Crystal & Case & Method & Remark & Solute contribution to the specific grain boundary resistance [fΩ m²] & RA product [fΩ m²] & R̄ [%] & Landauer conductance divided by cross-sectional area [×10¹⁵ S/m²] \\
\hline
Ag at a (11-21)[1-100] STGB in hcp Ru & substitutional at Ru site, 4.77 solute atoms/nm² & r2SCAN + Landauer transport & this method missed its lab check on pure metals' clean boundaries; may not be converged & 0.307 & 0.703 & 52.5 & 0.7469 \\
N at the Σ3 (111)[1-10] STGB in bcc W & solute in interstitial positions, 5.75 per nm² of boundary area & PBEsol + spin-orbit coupling + Landauer transport & the same calculation in r2SCAN missed its lab check on pure metals' clean boundaries; the functionals differ widely on the added resistance; may not be converged & 0.48 & 1.92 & 60.3 & 0.3142 \\
Mo substituting for Ru at the Σ3 (111)[1-10] symmetric tilt grain boundary in CsCl-type RuAl & GB solute coverage = 6.49 atoms nm⁻² & r2SCAN + Landauer transport & this method missed its lab check on pure metals' clean boundaries; may not be converged & 1.43 & 2.94 & 80.3 & 0.2734 \\
H solutes at the symmetric Σ11 (332)[1-10] tilt boundary in fcc Cu & solute in interstitial positions, 0.83 per nm² of boundary area & PBEsol + Landauer transport & the same calculation in r2SCAN missed its lab check on pure metals' clean boundaries; may not be converged & 0.014 & 0.195 & 18.0 & 0.9201 \\
Zn-decorated bcc Mo Σ11(332)[1-10] symmetric tilt GB & substitutional at Mo site, 1.07 solute atoms/nm² & r2SCAN + Landauer transport & this method missed its lab check on pure metals' clean boundaries; may not be converged & -0.083 & 0.831 & 50.0 & 0.6017 \\
Ta solute at the fcc Ir Σ3 (111)[1-10] STGB (coherent twin) & substitutional at Ir site, 3.12 solute atoms/nm² & r2SCAN + Landauer transport & this method missed its lab check on pure metals' clean boundaries; may not be converged & 0.214 & 0.311 & 37.0 & 1.189 \\
W at the Σ9 (221)[1-10] symmetric tilt boundary in face-centred cubic Rh & substitutional at Rh site, 4.62 solute atoms/nm² & r2SCAN + Landauer transport & this method missed its lab check on pure metals' clean boundaries; may not be converged & 0.218 & 0.623 & 58.4 & 0.9381 \\
Ta on Ti sites of the (131) twin boundary in the C54 polymorph of TiSi2 & 1.37 solutes/nm², a < b < c setting & LAK + Landauer transport & the same calculation in r2SCAN missed its lab check on pure metals' clean boundaries; the solute hardly binds there; the solute's site lies off the boundary plane; may not be converged & 0.040 & 1.95 & 55.0 & 0.2825 \\